First-principles data

formula, symmetry, case, theory, remark, result
"titanium-doped HfO2, antipolar orthorhombic phase (Pbca), dopant concentration 6.25% of cation sites", -, "Hf30Ti2O64 SQS supercell, one configuration, matched to the polar phase's (001) plane at +1% biaxial strain, own lowest-energy orientation", r2SCAN+rVV10, not checked against measurements, energy relative to the polar orthorhombic Pca2_1 film -18.1 meV per formula unit
zinc-blende BAs, -, "tantalum hopping between interstitial positions, path: the lowest for long-range travel, charge 0", r²SCAN, a rival form or path lies close; not checked against measurements, "energy barrier to migration with the cell volume changed hydrostatically by -1.5% 3.266 eV; energy barrier to migration with the cell volume changed hydrostatically by +1.5% 3.057 eV; activation energy for migration in the most favorable orientation, (001) biaxial strain of -2% 3.279 eV; activation energy for migration in the most favorable orientation, (001) biaxial strain of +2% 2.860 eV; migration energy at -1% strain under uniaxial stress along [110], most favorable orientation 3.138 eV; migration energy at +1% strain under uniaxial stress along [110], most favorable orientation 3.050 eV"
InAl7N8, Cm, "Li on Al's site, an ordered alloy, on the 2a site with 4 N neighbours at a mean 1.91 Å", HSE, a lower state may be missing, emission FWHM at 300 K for electron capture in charge state -1 0.60 eV
amorphous Ta2O5 with 4.7 OH per nm², -, "O atom (in C2H3O2; bonded to C, and to Ta of the surface) of reacted acetic acid (split into C2H3O2 (on Ta) and H (on O)), coverage 0.79 per nm²", PBEsol ΔSCF on r2SCAN+rVV10 geometries, "not checked against measurements; one small patch, and a learned potential made the glass; the surface is metastable, as it has a lower form; other products may be lower", O 1s core-level shift (CLS) from the line of O bound to C in gas-phase AcOH -1.80 eV
"initially bare ZrN(100), after adsorbing 7.2 H per nm²", -, "removal of one surface atom as NH3(g), 0.84 nm² cell", r2SCAN+rVV10, "not checked against measurements; a rebuilt layer, which a real surface needn't reach; an upper bound", "ΔE_rem (minimum over sites found, any ligands supplied by the surface) 3.26 eV"
4H-SiC, -, "point defect Ir_Si, 4H polytype, charge -1, spin 1, on the hexagonal site of Si, about Cs symmetry, nucleus: C with 4 Si at 1.88 to 1.90 Å, 4.75 Å from the atom with the most spin", r2SCAN on HSE06 geometries, the ground state is unsure, site spin magnetisation (Voronoi-cell integration) 0.022 electrons
the reaction CH3CH2I* → C2H5* + I* on Ru(0001) precovered with 9.8 CO per nm², -, 1.02 nm² cell, harmonic transition-state theory on RPBE//rev-vdW-DF2, any barrier to entering the layer is left out, "log10 of the reactive sticking probability at 300 °C, assuming no blocking by the layer -16.2"
layered hexagonal (held flat) AlN with Mg on 16.7% of the cation sites and Si on 16.7% of the cation sites, -, "clamped to the wurtzite phase's (0001) plane at 0% biaxial strain, one quasi-random Al32Mg8Si8N48 cell", r²SCAN, not checked against measurements, unit-cell dimension a 3.120 angstrom; c-axis lattice constant 4.467 angstrom
Al diffusion along the Σ7 (111) twist grain boundary in fcc Cu, -, -, RPBE, the same calculation in r2SCAN missed its lab check, migration energy of the Al–vacancy pair on Cu sites along [3-2-1] 0.71 eV; migration energy of the Al–vacancy pair on Cu sites along [14-5] 0.71 eV
O vacancy decorated with NH near the interface of amorphous HfO2 on amorphous SiO2, -, "z = 0.3 Å into amorphous HfO2, with z = 0 at interface 1", HISS, one site in one model; shallow levels aren't counted; includes a wider rearrangement of the stack, equilibrium charge state for EF = E_VBM of a-HfO2 2 e; stable charge state at the CBM of amorphous HfO2 -2 e
[WCl2(OH)2(H2O)2] in aqueous solution, -, "octahedral coordination, spin triplet", ωB97M-V/SMD//B3LYP-D4 with no outer waters, -, IAO partial charge of W 1.56 e; average net charge per Cl ligand from IAO population analysis -0.58 e; mean IAO fragment charge per aquo ligand 0.20 e; average OH ligand charge (IAO) -0.40 e; charge of the most positive hydrogen atom in the intrinsic atomic orbital basis 0.447 e; spin density condensed to the tungsten atom 1.84
first transition state in the aqueous cleavage of the Si-Si bond of Si(SiH3)2F-SiH3 (a cluster model of silicon) by water (helped by H3PO4), -, "3 further explicit waters, etchant at 1 mol/L, associative path; at this point: Si-O forms and 2 H transfers", B3LYP-D4/C-PCM, -, distance between the central Si and the leaving Si 2.354 angstrom; imag. freq. (abs. value) 732 cm-1; Si-O distance (forming bond) 1.851 angstrom; angle between the forming bond and the leaving-group bond 97 °